DFT results

According to HISS, C₁₂H₈AgN₅O₃ (space group C2, monoclinic) (at 4 GPa) has a CBM effective mass of 1.56 m0.